Calculated properties

ωB97X-D3(BJ) predicts that gaseous Rh(SiH3)(CO) (name: carbonyl(silyl)rhodium) has a zero-point energy of 0.901 eV, a lowest harmonic wavenumber of 86 cm-1 and a highest harmonic wavenumber of 2233 cm-1.
r²SCAN-D4//ωB97X-D3(BJ) gives the gas-phase dissociative ionization e⁻ + Ta(NMe2) → Ta + NMe2⁺ + 2 e⁻ (remark: not checked against measurements; an atom's spin-orbit lowering may be too small; a ground state's spin is unsure; the ion is taken intact, though it has a lower isomer) a thermochemical threshold energy at 0 K of 12.31 eV.
RPBE//rev-vdW-DF2 predicts that the reaction SiF* → F* + Si* on Si-terminated C54-TiSi2(111) (remark: the surface itself rearranges) has an activation barrier from the adsorbed reactant of 0.88 eV.
ωB97M-V//ωB97X-D3(BJ) gives cleavage of free Co(OAc)₂⁺ into Co(OAc) and OAc with the charge remaining on Co(OAc) (remark: not checked against measurements) a dissociation energy at 0 K of 3.34 eV.
optB88-vdW on rev-vdW-DF2 geometries gives an ordered monolayer of the amine C4H11N (R-NH2 → RNH2*, R = butyl) on bare Mo(110) surface (1-molecule cell, 4.77 molecules/nm²) (remark: not checked against measurements; noisy by about 0.05 eV) a work function of the uncoated surface of 4.84 eV.
scalar-relativistic PBE0 predicts that an isolated pair of neutral Zr and Pb atoms (lowest electronic state found, relative to the separate atoms) (remark: not checked against measurements; lacks spin-orbit coupling, which matters here) has an interaction energy (1.1 Å apart) of 188.4 eV, an interaction energy (1.2 Å apart) of 125.7 eV, an interaction energy (1.3 Å apart) of 84.89 eV, an interaction energy (1.4 Å apart) of 57.68 eV, an interaction energy (1.5 Å apart) of 39.14 eV and an interaction energy (1.6 Å apart) of 26.13 eV.
r²SCAN ΔSCF on HSE06 geometries predicts that an O atom (bonded to 2 Hf at 1.93 to 1.95 Å with an angle of 149°; 5.7 Å from the defect's centre; 4.8 Å into the amorphous HfO2 from the interface) at an O vacancy (charge 0; 1.7 Å into the amorphous HfO2 from the interface) in a stack of a-HfO₂/a-Al₂O₃ stack (remark: atoms' shifts narrowly missed their lab check; one small model of the interface) has a core-level O 1s binding-energy shift (relative to the mean line inside the amorphous HfO2 without the defect) of -0.36 eV.
DFT-HSE06 predicts that an O vacancy near the interface of HfO₂/SiO₂ on Si(001) (1.6 Å into the amorphous HfO2 from interface 2, the first interface of SiO2 with HfO2, at a site bonded to 3 Hf, Fermi level at the VBM of Si, against O2 molecules) (remark: one site in one model; the defect moves or rebonds away from this site; a lower structure may be missing; not checked against measurements) has a formation energy (charge +2) of 2.54 eV.
r²SCAN+rVV10 with HSE06 band edges predicts that a N interstitial in cubic ordered InAs₀.₂₅P₀.₇₅ (P-43m) (alloy with ordered site occupancies) (remark: a lower state may be missing) has a transition level above valence band (+1/0) of 0.36 eV and a transition level below conduction band (+1/0) of 0.78 eV.
DFT-r2SCAN gives a Ga atom (neighbours O at 1.81, 1.87, 1.90 and 1.93 Å; nearest metal Zn at 2.94 Å; 3.75 Å from the defect) at an O vacancy (charge +2; the missing O was bonded to 1 In and 2 Ga; nearest metals In at 2.0 Å, Ga at 2.7 Å, Ga at 3.0 Å, Ga at 3.2 Å and Ga at 3.7 Å) in low-density amorphous InGaZnO₄ (4.75 g/cm³) (remark: such values missed their lab check; a learned potential made the glass; includes a lasting rearrangement of the glass) a quadrupole coupling C_Q of ⁷¹Ga of 30.9 MHz and a field-gradient asymmetry η of 0.61.
r²SCAN+rVV10 predicts that the reaction Ga* + F* + Sn(acac)2(g) → Ga(acac)* + SnF(acac)(g) at a top Ga atom (originally bonded to 6 F) on sixfold-coordinated site on GaF₃(01-12) (surface area of 2.01 nm² per cell) (remark: not checked against measurements) has a reaction energy of the ligand's uptake of -1.46 eV.
harmonic transition-state theory on r²SCAN+rVV10//rev-vdW-DF2 predicts that the reaction AlH(Cp)* → Al(Cp)* + H* on Al-terminated γ-TiAl(110) (remark: the same calculation in rev-vdW-DF2 missed its lab check on barriers; the slab's lower magnetic state isn't used) has a log10 of the forward rate constant in s⁻¹ (200 °C) of 8.1, a log10 of the forward rate constant in s⁻¹ (300 °C) of 9.1, a log10 of the forward rate constant in s⁻¹ (400 °C) of 9.8 and a log10 of the backward rate constant in s⁻¹ (300 °C, per site at unit coverages) of 4.1.
rev-vdW-DF2 predicts that dissociation of adsorbed CH₂ into CH* and H* on Al-terminated Al₃Ta(110) (remark: not checked against measurements) has a reaction energy (each species adsorbed separately) of 0.64 eV.
rev-vdW-DF2 with spin-orbit coupling predicts that the AbC/AcB structure of antiparallel (AP) bilayer ZrSe₂ (under -2% biaxial strain, stacking listed bottom to top, anions in uppercase) (remark: not checked against measurements; rough, as the gap is nearly or fully closed) has a mean electrostatic potential at the upper layer's atoms minus the lower's of 7.4 mV.
DFT (LDA) predicts that wz-AlN:Li,Ti with 8.33% Li and 16.7% Ti as percentages of all cation sites (stress-free, Al₃₆Ti₈Li₄N₄₈ SQS supercell, one configuration, monodomain) (remark: not checked against measurements) has an elastic constant C11 of 325 GPa, an elastic constant C12 of 139 GPa, an elastic constant C13 of 122 GPa, an elastic constant C33 of 234 GPa and an elastic constant C44 of 98 GPa.
r²SCAN+rVV10 gives rutile TiO₂ codoped with 2 Ga_Ti and 1 W_Ti per 8 f.u. (most favorable arrangement found, C2 symmetry, no external stress) (remark: not checked against measurements) a mean bond length of Ti of 1.945 Å, a shortest bond of Ti of 1.847 Å, an effective coordination number of Ti of 5.7, a largest displacement of Ti from its ideal site of 0.14 Å, a mean bond length of W of 1.908 Å and a shortest bond of W of 1.852 Å.
RPBE//rev-vdW-DF2 predicts that SiH2N(CH3)2 adsorbed on Ni-terminated δ-Ni2Si(100) (axes b < a < c) (remark: the same calculation in rev-vdW-DF2 missed its lab check) has a formation energy (against CH4(g), NH3(g), SiH4(g) and H2(g)) of 0.67 eV.
detailed balance with unit sticking on rev-vdW-DF2 predicts that cyclo[C(CH2CH3)CH2CH2CH2CH2CH] adsorbed on Ru(10-11) (remark: this method missed its lab check on binding energies) has a log10 of the desorption rate constant in s⁻¹ (200 °C) of 0.3, a log10 of the desorption rate constant in s⁻¹ (300 °C) of 3.4 and a log10 of the desorption rate constant in s⁻¹ (400 °C) of 5.5.
one-shot HSE06 on r²SCAN+rVV10 orbitals and geometries predicts that a free-standing (011) film of 3 cation layers cut from non-polar orthorhombic (Pbcn) HfO2 (indexed on a 4.9 × 5.7 × 5.2 Å cell, bare) (remark: not checked against measurements) has an energy of the crystal that it was cut from relative to the bulk monoclinic (P21/c) phase of 65.4 meV per cation.
ωB97X-D3(BJ) predicts that gaseous InMe(OH2)⁺ (doublet, cation of: aqua(methyl)indium) has a Hirshfeld charge on the In atom of 0.70 e, a Hirshfeld charge on the methyl ligand of 0.07 e, a Hirshfeld charge on the aqua ligand of 0.23 e, a Hirshfeld spin population on the In atom of 0.55, a Hirshfeld spin population on the methyl ligand of 0.43 and a Hirshfeld spin population on the aqua ligand of 0.02.
HSE06 on r²SCAN geometries predicts that an In atom (bonded to 6 O at 2.07 to 2.63 Å) in amorphous In-Ga-Zn oxide (In:Ga:Zn = 2:1:1) (defect-free, quenched sample 5) (remark: such values missed their lab check, which had only other elements; a learned potential made the glass) has a quadrupole coupling C_Q of ¹¹⁵In of -236 MHz.
CCSD(T)//ωB97X-D3(BJ) predicts that the gas-phase dissociative electron attachment e⁻ + n-C6H14 → CH3CH2CHCH2CH2CH3⁻ + H (parent molecule: hexane) (remark: not checked against measurements) has a thermochemical threshold energy at 0 K of 4.15 eV.
r²SCAN on r²SCAN+rVV10 geometries predicts that a surface O atom (bonded to H and Ga; level with the surface's top heavy atom; one of 6 alike) of (110) surface of GaAs with one OH group bound to each outermost gallium atom and one hydrogen atom to each outermost arsenic atom (remark: the surface is metastable, as it has a lower form) has a Bader charge of O (ground state) of -1.28 e and a Bader charge of O (with the core hole, counting its charge) of -0.77 e.
HSE06 (relaxed in HSE06) predicts that the Cl_O defect in a-In-Ga-O (In/Ga = 2/1) (on a host O site, original nearest neighbours Ga (1.86 Å), Ga (1.94 Å) and In (2.26 Å)) (remark: a learned potential made the glass; not checked against measurements; one site in one model; includes a lasting rearrangement of the glass) has a transition level below conduction band (+1/-1) of -1.08 eV.
r²SCAN+rVV10 predicts that h-BN-like Ga₀.₇₅Sc₀.₂₅N with 33.3% Al substitution on the cation sublattice, layers constrained to be planar (relaxed lattice parameters and positions (zero stress), one Ga₂₀Al₁₆Sc₁₂N₄₈ SQS, no configurational averaging) has an effective coordination number of Ga of 4.2, a mean bond length of Ga of 1.999 Å, an effective coordination number of Al of 4.3, a mean bond length of Al of 1.960 Å, an effective coordination number of Sc of 4.8 and a mean bond length of Sc of 2.116 Å.
HSE06-D3(BJ)//r²SCAN+rVV10 predicts that the reaction GaH(g) → GaH* (adsorption of a growth species) on bare AlN (11-20) surface (in-plane supercell area of 1.07 nm²) (remark: its k-points omit Γ, so the gap may be too wide) has a computed gap of the thin slab with its surface states (before adsorption) of 4.76 eV, a highest occupied level of the slab (before adsorption, relative to vacuum) of -6.56 eV, a lowest unoccupied level of the slab (before adsorption, relative to vacuum) of -1.80 eV, a computed gap of the thin slab with its surface states (with the molecule adsorbed) of 3.34 eV, a highest occupied level of the slab (with the molecule adsorbed, relative to vacuum) of -5.83 eV and a lowest unoccupied level of the slab (with the molecule adsorbed, relative to vacuum) of -2.49 eV.
transition-state theory on r²SCAN+rVV10 (no better than guessing on published processes) predicts that the initial uptake of tricarbonyl(trimethylenemethane)ruthenium after the inhibitor trimethoxy(propyl)silane (100 Pa; a full layer wherever it stays) on Ru(0001) (clean) vs. a-SiO₂ (4.1 OH nm⁻²) (precursor pressure of 10 Pa) (remark: this method missed its lab check on sticking probabilities; first steps on ideal surfaces, not a film's selectivity; one patch of a glass that a learned potential made; the limits are for a further step that takes 1 s or no time; the reference surface relaxed to a lower form; the slab has a lower form; this approach missed its lab check on selectivity; uptake on Ru(0001) may be too high) has a lower limit of log10 of the uptake rate on Ru(0001) over that on SiO2 (250 °C) of 1.1, a lower limit of log10 of the uptake rate on Ru(0001) over that on SiO2 (350 °C) of 1.0, a upper limit of log10 of the uptake rate on Ru(0001) over that on SiO2 (250 °C) of 2.6 and a upper limit of log10 of the uptake rate on Ru(0001) over that on SiO2 (350 °C) of 4.3.
rev-vdW-DF2 predicts that transfer of one Cl atom from adsorbed cyclo[C(CH₂CH₃)(SiCl)CHCHCHCH] to the surface, giving cyclo[C(CH₂CH₃)(Si)CHCHCHCH]*, on the silicon-terminated (111) facet of CoSi₂ (remark: the saddle has no imaginary mode on a rigid slab; a lower path, on which other bonds change too, may exist; the barrier may be too low, as DFT didn't follow the whole path) has a Si-Cl distance in the transition state (breaking bond) of 3.11 Å, a net Bader charge on the adsorbate in the transition state of -1.30 e and a zero-point correction to the forward barrier of -0.03 eV.
DFT-r2SCAN gives an O-for-C substitution next to a C vacancy defect in 4H-SiC (P6₃mc) (ground-state configuration in each charge state) (remark: not checked against measurements) a transition level above valence band (+1/0) of 1.40 eV, a pressure coefficient of the transition level's height above the valence band (+1/0) of 5 meV/GPa and a pressure coefficient of the transition level's depth below the conduction band (+1/0) of -3 meV/GPa.
ωB97M-V//ωB97X-D3(BJ) predicts that the gas-phase dissociative electron attachment e⁻ + OSiMe3 → Si(O)Me2 + CH3⁻ (parent molecule: trimethylsiloxyl radical) (remark: not checked against measurements) has a thermochemical threshold energy at 0 K of 1.06 eV.
LAK on r²SCAN geometries gives an In atom (neighbours O at 2.10, 2.13, 2.15, 2.17 and 2.44 Å; nearest metal Zn at 2.90 Å; 2.28 Å from the defect) at an O vacancy (charge +2; the missing O was bonded to 4 In; nearest metals In at 2.3 Å, In at 2.4 Å, In at 2.5 Å, In at 2.6 Å and In at 3.6 Å) in amorphous mixed oxide of indium, gallium and zinc in the atomic proportions 3:1:1 (remark: such values missed their lab check, which had only other elements; a learned potential made the glass) a quadrupole coupling C_Q of ¹¹⁵In of -214 MHz and a field-gradient asymmetry η of 0.40.
transition-state theory on HSE06-D3(BJ)//r²SCAN+rVV10 gives the etch step (*O)3SiH + HF(g) → (*O)3SiF + H2(g) (HF replacing H) on OH-terminated SiO₂(101) (α-cristobalite, single silanols, 4.9 OH nm⁻²) (simulation cell of 1.63 nm²) (remark: r2SCAN+rVV10 missed its lab check on barriers) a log10 of the rate of crossing the barrier in s⁻¹ (from the gas at 1 Torr, per free site, 250 °C) of -8.8, a log10 of the rate of crossing the barrier in s⁻¹ (from the gas at 1 Torr, per free site, 600 °C) of -4.1, a log10 of the rate constant of crossing the barrier in s⁻¹ (from the adsorbed state, 25 °C) of -17.9, a log10 of the rate constant of crossing the barrier in s⁻¹ (from the adsorbed state, 250 °C) of -4.8 and a log10 of the rate constant of crossing the barrier in s⁻¹ (from the adsorbed state, 600 °C) of 2.2.